We ran HSE06 on a chromium dopant on a manganese site in orthorhombic Ca3Mn2O7 [Cmc21, #36] (1 in 8) (remark: not the ground state) and found that its substitution energy is -0.63 eV.
When a (10-10)-oriented surface of Hf6GaP2 [P-62m, #189] (18.5 Å film) is calculated with HISS, the density of states within about 0.2 eV of the Fermi level is 0.404 states/eV per atom.
We ran PBEsol on a neutral Nb vacancy in NbRu3Ni2Al4 [Amm2] (40-atom cell) and found that its density of states within about 0.4 eV of the Fermi level is 0.342 states/eV per atom.
When TiNi3 [P63/mmc] is calculated with PBEsol, the density is 8.260 g/cm³, the mean distance to the nearest neighbour is 2.463 Å, the lattice constant a is 5.031 Å, the lattice constant c is 4.107 Å, the mean distance from Ti to its 12 nearest neighbours is 2.527 Å and the mean distance from Ni to its 12 nearest neighbours is 2.512 Å.
We ran r2SCAN+D3(BJ) on a (010)-oriented surface of Ba2SrReO6 [C2/m, #12] (11.9 Å film) and found that its work function is 2.54 eV.
We ran PBEsol on CsPdBr3 [C2/m, #12] (remark: without LO-TO splitting) and found that its highest zone-center phonon is 267 cm-1.
We ran HSE06+BSE on SrSc2O4 [Cmcm, #63] and found that its binding energy of the lowest direct exciton is 0.566 eV and its refractive index at 589 nm with excitons is 2.064.
When a (010)-oriented surface of RbKN4 [C2/m, #12] (6.7 Å film) is calculated with r2SCAN+SOC (remark: doubtful: it includes the strain energy of another functional's geometry), the surface energy is 0.28 J/m2.
We ran r2SCAN on a neutral vacancy on the tantalum sublattice in Li3TaO4 [C2/m, #12] (48-atom cell) and found that its net spin moment of the cell is 5 μB and its largest spin moment on one atom is 0.991 μB.
When an aluminum dopant on an indium site (site 1 of 3) in In3Ga2P5 [Cm, #8] (1 in 9) is calculated with r2SCAN, the lattice constant a is 13.33 Å, the lattice constant b is 4.016 Å, the lattice constant c is 9.871 Å, the mean distance from the doped site to its 4 nearest neighbours is 2.380 Å and the change in volume per atom is -1.441 %.
We ran r2SCAN+D4 on a (010)-oriented surface of CdGa4Bi4S [R3m, #160] (6.6 Å film) and found that its surface energy is 0.47 J/m2.
We ran PET-MAD-S 1.6+D3(BJ) (machine-learned potential) on Sc2SbAsS6 [Pm, #6] and found that its volume is 22.3 Å³/atom.
When a two-dimensional structure of InSe3 [P1, #1] (2 layers) is calculated with PET-OMat-S+D3(BJ) (machine-learned potential), the cleavage energy is 0.35 J/m2.
We ran r2SCAN on a copper dopant on a tellurium site (site 1 of 5) in Ga7Te10 [R32, #155] (1 in 20) (remark: doubtful: it includes the strain energy of another functional's geometry) and found that its substitution energy is 3.38 eV.
When the (010) surface of Cd3SSe2 [Cc] (6.4 Å film) is calculated with HISS, the computed band gap is 2.76 eV.
We ran PET-OMAD-S (machine-learned potential) on Ir4RhCu2 [Immm] and found that its elastic Debye temperature is 388.4 K.
When a neutral In-on-Sb antisite (next to 2 Ga and 2 In) in InGaAsSb [Cm] (36-atom cell, from the pure elements) is calculated with GAM (remark: doubtful: it includes the strain energy of another functional's geometry), the formation energy is 1.56 eV.
When the (11-20) surface of Mg2PbF6 [P-31m] (10.6 Å film) is calculated with HSE06, the ionization potential is 8.64 eV.
We ran PBEsol on a (11-20)-oriented surface of HfZrCu6 [R-3, #148] (7.4 Å film) and found that its density of states within about 0.2 eV of the Fermi level is 0.550 states/eV per atom.
We ran vdW-DF3-opt1 on a neutral vacancy on the palladium sublattice (site 3 of 3) in Pd5CuSn2 [Pbam, #55] (32-atom cell, from the pure elements) (remark: doubtful: it includes the strain energy of another functional's geometry) and found that its formation energy is 1.44 eV.
When a (111)-oriented surface of Ti2Co6B [Fm-3m, #225] (4.2 Å film) is calculated with PET-OMat-S (machine-learned potential), the surface energy is 2.41 J/m2.
We ran r2SCAN+rVV10 on La2CoRhO6 [R-3, #148] and found that its largest spin moment on one atom is 2.804 μB.
When a (001)-oriented film of TiRh (about 8 Å thick, with Ni for the outermost Rh) is calculated with HSE06, the computed band gap is 0.00 eV.
We ran r2SCAN on a (0001)-oriented surface of VNi3 [P63/mmc, #194] (8.2 Å film) and found that its density of states within about 0.2 eV of the Fermi level is 0.904 states/eV per atom.
We ran r2SCAN on a zinc dopant on an indium site (4-fold site) in Ba2Mg4In3Ga [C222, #21] (1 in 9) and found that its substitution energy is 0.58 eV.
When an oxygen dopant on a phosphorus site (6-fold site) in MgFe6P4 [P-6m2, #187] (1 in 12) is calculated with MS2 (remark: doubtful: the cells may be in different spin or electronic states, so their differences needn't come from the stated change), the density of states within about 0.4 eV of the Fermi level is 0.456 states/eV per atom, the net spin moment of the cell is 15.8 μB and the largest spin moment on one atom is 2.435 μB.
We ran r2SCAN+SOC on a neutral magnesium-on-iridium antisite defect in MgTiIrRh [F-43m, #216] (32-atom cell) and found that its density of states within about 0.4 eV of the Fermi level is 0.274 states/eV per atom.
We ran WC on V5MnFe4 [P4/mmm, #123] and found that its magnetic moment is 0.28 μB/atom.
When HfGeO4 [P21212] is calculated with PBEsol, the formation energy is -2.64 eV/atom.
When Cu substituting for Au in Y3Ru2Au [P4/mmm] (1 in 4) is calculated with SOGGA, the density of states within about 0.4 eV of the Fermi level is 0.547 states/eV per atom.
We ran MACE-MPA-0 (machine-learned potential) on Sc2CoGa [Fm-3m, #225] (remark: not the ground state) and found that its bulk modulus is 94 GPa.
We ran r2SCAN on neutral interstitial bromine in KNaTeBr6 [P312, #149] (27-atom cell) and found that its net spin moment of the cell is 1 μB and its largest spin moment on one atom is 0.491 μB.